formula & space group & case & functional & E_f [eV] \\
\hline
HfZr₃N₄ & No. 187 & neutral Hf_{Zr} (site 2 of 2), 32-atom cell, from the pure elements & r2SCAN+D3(BJ)-ATM & 0.06 \\
ScZr₂Al & No. 123 & neutral Nᵢ, 32-atom cell, from the pure elements & PBEsol & -3.61 \\